First-principles data

| Crystal | Symmetry | Theory | Electron band mass [m0] |
|---|---|---|---|
| Sc4GaAs5 | Imm2 | DFT (PBEsol) | 1.52 |